{"compound": "MgZn5S3Te3", "space_group": "No. 156", "system": "neutral Zn vacancy (site 4 of 5), vs. pure elements, 36 atoms/cell", "method": "r²SCAN+D4", "ΔEf [eV]": 2.28}
{"compound": "TiNiAl5", "space_group": "No. 123", "system": "substitutional Zn impurity at the Ni site, 1 out of 4", "method": "DFT-r2SCAN", "remark": "doubtful", "ΔE_sub [eV]": 2.59}
{"compound": "W2MoAl3N6", "space_group": "No. 156", "system": "neutral N vacancy (site 4 of 6), vs. pure elements, 48 atoms/cell", "method": "PET-OMat-S (machine-learned potential)", "ΔEf [eV]": 2.58}
{"compound": "MoCu5", "space_group": "No. 123", "system": "substitutional Pd impurity at the Cu site (site 2 of 3), 1 out of 45", "method": "DFT-PBEsol", "remark": "doubtful", "density of states within about 0.4 eV of the Fermi energy [states/eV per atom]": 0.482}
{"compound": "Y8CSe3S4", "space_group": "R-3m", "method": "DFT-r2SCAN", "density of states within about 0.4 eV of the Fermi energy [states/eV per atom]": 0.335}
{"compound": "Sc3RhPt3", "space_group": "No. 148", "system": "substitutional Zr impurity at the Sc site, 8.33% Zr-doped", "method": "DFT-r2SCAN", "density of states within about 0.4 eV of the Fermi energy [states/eV per atom]": 0.475}
{"compound": "Ge2Bi3SbTe8", "space_group": "No. 1", "system": "neutral Ge-on-Te antisite (site 8 of 8), vs. pure elements, 28 atoms/cell", "method": "PET-MAD-S 1.6 (machine-learned potential)", "remark": "doubtful: it includes the strain energy of another functional's geometry", "ΔEf [eV]": 1.81}
{"compound": "La6NbO12", "space_group": "R-3", "method": "r²SCAN+SOC", "density of states within about 0.4 eV of the Fermi energy [states/eV per atom]": 0.856}
{"compound": "ScHf2Al9", "space_group": "No. 123", "system": "neutral Hf-on-Al antisite (site 3 of 4), 24 atoms/cell", "method": "DFT-r2SCAN", "mean radial shift ⟨Δr⟩ of the defect's first neighbours (negative if inward) [Å]": 0.011, "maximum host-atom displacement Δr_max [Å]": 0.044}
{"compound": "CrPt7", "space_group": "Fm-3m", "method": "mBEEF", "density of states within about 0.4 eV of the Fermi energy [states/eV per atom]": 1.206, "near-EF spin polarization [%]": 24.20, "largest local magnetic moment (spin contribution) [μ_B]": 3.431}
{"compound": "Sr4Pd8Bi3Sb", "space_group": "No. 42", "method": "PET-OMat-S (machine-learned potential)", "polycrystalline shear modulus in the Voigt-Reuss-Hill approximation [GPa]": 15.66, "Young's modulus (Voigt–Reuss–Hill average) [GPa]": 41.25, "maximum phonon frequency at Γ (simulation cell) [1/cm]": 173.3, "ΔH_mix relative to SrPd2Bi (Pmmn) and SrPd2Sb (Pmmn) [meV atom⁻¹]": 0.312, "Hill-averaged Poisson ratio": 0.317, "longitudinal sound velocity vl (polycrystalline) [km/s]": 2.688}
{"compound": "ZrO2", "space_group": "No. 29", "system": "substitutional Sb impurity at the Zr site, 1 out of 16", "method": "DFT (LDA)", "total spin moment per cell [μ_B]": 1, "largest local magnetic moment (spin contribution) [μ_B]": 0.449}